Calculated properties

Calculations on CrTa2O5N (Cmmm) with r2SCAN+U yield a net magnetic moment μ of 0.0 μB/atom.
With r²SCAN, we obtain for La3InGe2 (#71) a net magnetic moment μ of 0.0 μB/atom.
With r²SCAN, we obtain for Na2AgPdCl6 (P1) a net magnetic moment μ of 0.0 μB/atom.
With r²SCAN, we obtain for SrRhCu3 (#63) a net magnetic moment μ of 0.0 μB/atom.
Calculations on Ti4Rh2Pd3 (#12) with r²SCAN yield a net magnetic moment μ of 0.2 μB/atom.
Calculations on Ti3Ir2CuGaAl2 (#38) with r²SCAN yield a net magnetic moment μ of 0.0 μB/atom.
Calculations on Li2Mn3F8 (#2) with r2SCAN+U yield a net magnetic moment μ of 0.4 μB/atom.
With r²SCAN, we obtain for Ni2Pd4Cu3 (#12) a net magnetic moment μ of 0.3 μB/atom.
Calculations on WNiRh6 (#12) with r²SCAN yield a net magnetic moment μ of 0.1 μB/atom.
With r2SCAN+U, we obtain for MnRh2O6 (#136) a net magnetic moment μ of 0.1 μB/atom.
With r2SCAN+rVV10, we obtain for Tl2Ag2PaSe4 (#12) a net magnetic moment μ of 0.0 μB/atom.
Calculations on C10H16Cl4CoN6O2 (#15) with r2SCAN+rVV10 yield a net magnetic moment μ of 0.1 μB/atom.
With r²SCAN, we obtain for Ti5RuPd4 (P4/mmm) a net magnetic moment μ of 0.1 μB/atom.
With r2SCAN+U, we obtain for KMnHP3O10 (P-1) a net magnetic moment μ of 0.2 μB/atom.
With r2SCAN+U+rVV10, we obtain for Hg3MnS2F6 (#164) a net magnetic moment μ of 0.2 μB/atom.
Calculations on Hf3VTe8 (#166) with r2SCAN+rVV10 yield a net magnetic moment μ of 0.2 μB/atom.